Ni9CaSi3 in C2/m / r2SCAN / states at the Fermi level per eV per atom of its element (Ca 3d): 0.12 / states at the Fermi level per eV per atom of its element (Ni 3d): 0.59 / states at the Fermi level per eV per atom of its element (Si 3p): 0.26
La2ScIr4Sb3 in P-4m2 / r2SCAN / states at the Fermi level per eV per atom of its element (La 5d): 0.72 / states at the Fermi level per eV per atom of its element (La 4f): 0.11 / states at the Fermi level per eV per atom of its element (Sc 3d): 0.75 / states at the Fermi level per eV per atom of its element (Ir 5d): 0.33 / states at the Fermi level per eV per atom of its element (Sb 5s): 0.027 / states at the Fermi level per eV per atom of its element (Sb 5p): 0.26
CoFe5Ti6 in Cmmm / r2SCAN / states at the Fermi level per eV per atom of its element (Ti 3d): 0.31 / states at the Fermi level per eV per atom of its element (Fe 3d): 0.29 / states at the Fermi level per eV per atom of its element (Co 3d): 0.27
YCaB12 in P4/mmm / r2SCAN / states at the Fermi level per eV per atom of its element (Ca 3d): 0.090 / states at the Fermi level per eV per atom of its element (Y 4d): 0.39 / states at the Fermi level per eV per atom of its element (B 2p): 0.039
Al8Mg3La in P3m1 / r2SCAN / states at the Fermi level per eV per atom of its element (La 5d): 0.61 / states at the Fermi level per eV per atom of its element (La 4f): 0.091 / states at the Fermi level per eV per atom of its element (Al 3p): 0.24
MoCs2I5Br in I4mm / r²SCAN+U+rVV10 / states at the Fermi level per eV per atom of its element (Mo 4d): 0.32 / states at the Fermi level per eV per atom of its element (I 5p): 0.59 / states at the Fermi level per eV per atom of its element (Br 4p): 0.010
Cr2Mo in Cmcm / r2SCAN / states at the Fermi level per eV per atom of its element (Mo 4d): 0.25 / states at the Fermi level per eV per atom of its element (Cr 3d): 0.21
Lu3Cu3Ga8 in Immm / r2SCAN / states at the Fermi level per eV per atom of its element (Lu 5d): 0.59 / states at the Fermi level per eV per atom of its element (Lu 4f): 0.001 / states at the Fermi level per eV per atom of its element (Cu 3d): 0.13 / states at the Fermi level per eV per atom of its element (Ga 4s): 0.039 / states at the Fermi level per eV per atom of its element (Ga 4p): 0.15
Ga4Pd2RhY in R-3m / r2SCAN / states at the Fermi level per eV per atom of its element (Y 4d): 0.49 / states at the Fermi level per eV per atom of its element (Rh 4d): 0.56 / states at the Fermi level per eV per atom of its element (Pd 4d): 0.23 / states at the Fermi level per eV per atom of its element (Ga 4s): 0.047 / states at the Fermi level per eV per atom of its element (Ga 4p): 0.26
RhGe2 in C2/m / r2SCAN / states at the Fermi level per eV per atom of its element (Rh 4d): 0.32 / states at the Fermi level per eV per atom of its element (Ge 4s): 0.035 / states at the Fermi level per eV per atom of its element (Ge 4p): 0.20
Fe3MoV4 in Pmmm / r2SCAN / states at the Fermi level per eV per atom of its element (V 3d): 0.84 / states at the Fermi level per eV per atom of its element (Mo 4d): 0.23 / states at the Fermi level per eV per atom of its element (Fe 3d): 0.44
CaRhAuGa2 in P4/nmm / r2SCAN / states at the Fermi level per eV per atom of its element (Ca 3d): 0.37 / states at the Fermi level per eV per atom of its element (Rh 4d): 0.49 / states at the Fermi level per eV per atom of its element (Au 5d): 0.11 / states at the Fermi level per eV per atom of its element (Ga 4s): 0.074 / states at the Fermi level per eV per atom of its element (Ga 4p): 0.49
Pd8In2Ga in Immm / r2SCAN / states at the Fermi level per eV per atom of its element (Pd 4d): 0.20 / states at the Fermi level per eV per atom of its element (In 5s): 0.063 / states at the Fermi level per eV per atom of its element (In 5p): 0.32 / states at the Fermi level per eV per atom of its element (Ga 4s): 0.056 / states at the Fermi level per eV per atom of its element (Ga 4p): 0.33
TiMn7Ca7SrO21 in P1 / r²SCAN+U / states at the Fermi level per eV per atom of its element (Sr 4d): 0.011 / states at the Fermi level per eV per atom of its element (Ca 3d): 0.005 / states at the Fermi level per eV per atom of its element (Mn 3d): 0.24 / states at the Fermi level per eV per atom of its element (Ti 3d): 0.008 / states at the Fermi level per eV per atom of its element (O 2p): 0.049
Co5La2Si4 in Fmmm / r2SCAN / states at the Fermi level per eV per atom of its element (La 5d): 0.59 / states at the Fermi level per eV per atom of its element (La 4f): 0.075 / states at the Fermi level per eV per atom of its element (Co 3d): 0.45 / states at the Fermi level per eV per atom of its element (Si 3p): 0.27
Al12Pt7Sc2 in P-6 / r2SCAN / states at the Fermi level per eV per atom of its element (Sc 3d): 0.66 / states at the Fermi level per eV per atom of its element (Pt 5d): 0.16 / states at the Fermi level per eV per atom of its element (Al 3p): 0.27